Simulation summary

According to r²SCAN, ordered Sn₀.₅Ge₀.₂₅Si₀.₂₅ [P-4m2, tetragonal] has a calculated maximum bandgap in the neighbourhood of the Fermi energy of 0.279 eV and a calculated HOMO-LUMO gap of 0.279 eV.
According to LDA, a (11-20)-oriented surface of GeMgO₃ ilmenite (slab thickness = 4.9 Å) has an electron affinity of 4.44 eV.